DFT results

| formula | symmetry | system | functional | remark | net atomic charge of As from Bader analysis, defect charge state +2 [e] |
|---|---|---|---|---|---|
| orthorhombic SBT | Cmc2_1, #36 | substitutional As on the Ta site (As_Ta) | r2SCAN meta-GGA | this charge state isn't settled | 2.87 |